| Compound | Space group | Theory | Density of states within about 0.2 eV of the Fermi level [states/eV per atom] |
|---|---|---|---|
| HfCd₂ | Fd3̄m, cubic | DFT (LDA) | 1.260 |